amorphous InGaZnO4, O atom (of a hydroxyl; neighbours In at 2.14 Å (which has 6 O), Zn at 2.21 Å (6 O); H at 0.981 Å; 0.98 Å from the defect) at interstitial H (charge +1; as a hydroxyl; nearest metals Zn at 2.5 Å, Zn at 2.5 Å, In at 2.6 Å, In at 2.8 Å and In at 3.1 Å), 1 eV broadening, energy scale calibrated to ZnO's measured peak
functional: r2SCAN with half a core hole
remark: not checked against measurements; a learned potential made the glass; includes a lasting rearrangement of the glass
oxygen K-edge photoabsorption cross section at peak 1 of 3: 0.57 Mb
O K-edge XAS peak cross-section (peak 2 of 3): 0.70 Mb
O K-edge absorption cross section at the 3rd of 3 peaks: 1.40 Mb